First-principles data

DFT (LDA) run on 1L In2Se2Te (α-In2Se3 prototype, bottom→top Se-In-Te-In-Se), uniform P reversal, clamped lattice (remark: not checked against measurements; rough, as the gap is nearly or fully closed; the gap closes away from the polar form, so it's sensitive to the k-mesh) finished: ferroelectric switching energy barrier = 9.84 meV per 5-atom cell